DFT results

IrNi₆PtSi₈ (space group Pm) (-2.4% biaxial strain in the (001) plane) was studied in GFN1-xTB (tight binding) (remark: doubtful: it relaxed to a cell whose proportions differ from the given one's by over 8%), where its strain energy equals 6.732 meV/atom and its mean in-plane stress (negative in compression) equals -2.852 GPa.

Within MACE-MPA-0 (machine-learned potential), EuCaMn4P4 (space group P2/m) (+1.6% biaxial strain in the (001) plane) is found to have a strain energy of 3.961 meV/atom and a mean in-plane stress (negative in compression) of 2.242 GPa.

Pb₄SSe₂Te (space group R3m) (-0.5% biaxial strain in the (0001) plane) was studied in GFN1-xTB (tight binding), where its strain energy equals 0.286 meV/atom and its mean in-plane stress (negative in compression) equals -0.359 GPa.

Within EAM (force field), D022 Al₃Ti (-2.4% uniaxial strain along [110]) (remark: doubtful: it relaxed to a cell whose proportions differ from the given one's by over 8%) is found to have a strain energy of 2.459 meV/atom and an applied uniaxial stress (σ > 0 for tension) of -2.038 GPa.

Within PET-OMat-S (machine-learned potential), C₂GeSi₅ (space group R3m) (-1% biaxial strain in the (0001) plane) is found to have a strain energy of 0.943 meV/atom and a mean in-plane stress (negative in compression) of -0.639 GPa.

Within PET-OMat-S+D3(BJ) (machine-learned potential), O₃PbZr (space group Pnma) (+2% uniaxial strain along [010]) is found to have a strain energy of 2.779 meV/atom and an applied uniaxial stress (σ > 0 for tension) of 3.131 GPa.

CrF₅Ga (space group Immm) (+4.5% biaxial strain in the (010) plane) was studied in DFT (PBEsol) (remark: doubtful), where its strain energy equals 39.42 meV/atom.

Within EAM (force field), WMo (space group Cmmm) (+1% biaxial strain in the (001) plane) is found to have a strain energy of 4.853 meV/atom and a mean in-plane stress (negative in compression) of 4.835 GPa.

Within rev-vdW-DF2, Ga₂SeTe (space group R3m) (-1.2% biaxial strain in the (0001) plane) is found to have a strain energy of 2.316 meV/atom and a mean in-plane stress (negative in compression) of -1.102 GPa.

SnGeO4 (space group P21/c) (+1.6% biaxial strain in the (001) plane, other dimensions held) was studied in PET-MAD-S 1.6 (machine-learned potential), where its strain energy equals 8.821 meV/atom and its mean in-plane stress (negative in compression) equals 8.644 GPa.

Within PET-MAD-S 1.6+D3(BJ) (machine-learned potential), Mo4SSe7 (space group Pm) (-3% biaxial strain in the (001) plane) is found to have a strain energy of 23.81 meV/atom and a mean in-plane stress (negative in compression) of -6.668 GPa.

GeO₄Zr (space group I4̄m2) (+3% biaxial strain in the (110) plane, other dimensions held) was studied in r2SCAN meta-GGA, where its strain energy equals 25.39 meV/atom and its mean in-plane stress (negative in compression) equals 10.87 GPa.